DFT results

| Crystal | Symmetry | System | measured | Method | Remark | Result |
|---|---|---|---|---|---|---|
| PbCdCs2Br6 | Fm-3m, #225 | biaxial ε_∥ = +1%, (001) plane | - | LAK | - | hole mass (harmonic mean over directions) 0.540 m_e |
| ordered GaTe0.5Se0.5 | P3m1, #156 | - | - | PBEsol+D3 | doubtful: the gap is so narrow that the bands may be inverted | hole mass (harmonic mean over directions) 0.101 m_e |
| TiO2 | P3221, #154 | under uniaxial strain of -0.8% in the [1-100] direction | unstrained TiO2 (anatase, I41/amd): hole mass 0.8 m_e | DFT (r2SCAN) | doubtful | hole mass (harmonic mean over directions) 1.732 m_e |
| WMoNa4O8 | F-43m, #216 | under uniaxial strain of +2.4% in the [110] direction | - | optB88-vdW | - | hole mass (harmonic mean over directions) 3.721 m_e |
| AlBN2 | P3m1, #156 | under uniaxial strain of -3% in the [11-20] direction | - | PBEsol+D3(BJ) | - | hole mass (harmonic mean over directions) 0.867 m_e; energy relative to the unstrained cell 9.284 meV/atom; uniaxial stress, positive in tension -12.48 GPa |
| VNbO5 | Pmn21, #31 | - | - | DFT-PBEsol | - | hole mass (harmonic mean over directions) 2.381 m_e |
| RuTiO3 | R3c, #161 | - | - | PW91 | - | hole mass (harmonic mean over directions) 0.904 m_e |
| TiSi2O6 | C2, #5 | - | - | DFT-PBEsol | - | hole mass (harmonic mean over directions) 2.731 m_e |